When an In atom (neighbours O at 2.08, 2.17, 2.35 and 2.48 Å; nearest metal Ga at 2.97 Å; 1.99 Å from the defect) with the most spin in its sphere at an O vacancy holding one H (charge 0; as H on metal; the missing O was bonded to 1 In, 1 Ga and 1 Zn; nearest metals Ga at 1.8 Å, In at 2.0 Å, Zn at 2.5 Å, Zn at 2.8 Å and Ga at 3.6 Å) in amorphous InGaZnO4 is calculated with HSE06 on r2SCAN geometries (remark: a learned potential made the glass; it may ionize in a larger cell; this form is never the stable one in HSE06), the s-projected atomic spin population (PAW sphere) is 0.211 electrons, the spin-up minus spin-down p occupancy of the atom's PAW sphere is 0.071 electrons and the spin-up minus spin-down d occupation in the atom's PAW sphere is 0.010 electrons.